First-principles data

thermal ALD of ruthenium on the (0001) surface of ruthenium with a (MeCp)2Ru half-cycle followed by the H2O half-cycle, doses: 10 Pa for 2 s then 100 Pa for 10 s, with 5 s purges | a mean-field microkinetic model on r2SCAN+rVV10//rev-vdW-DF2 (worse than guessing on published processes) (remark: this model missed its lab check; the model has no sink for the precursor's carbon, so any that stays limits growth) | bottom of the ALD process temperature window, scan of 50–400 °C: 350 °C
(EtCp)Ir(CO)2/O2/CH3OH three-step thermal ALD process for Ir on Ir(111), doses: 10 Pa for 2 s then 100 Pa for 10 s then 100 Pa for 10 s, with 5 s purges | a mean-field microkinetic model on r2SCAN+rVV10//rev-vdW-DF2 (worse than guessing on published processes) (remark: this model missed its lab check; the precursor already loosens a ligand as it lands; the model has no sink for the precursor's carbon, so any that stays limits growth; near this end, growth that counts as self-limited may still rise with the dose) | bottom of the ALD process temperature window, scan of 50–400 °C: 325 °C